V2MnIr2Ru (space group I4mm) / AM05 (remark: doubtful: it includes the strain energy of another functional's geometry) / energy of mixing from V2MnRu3 and V2MnIr3 in the P4/mmm structure: -4.468 meV/atom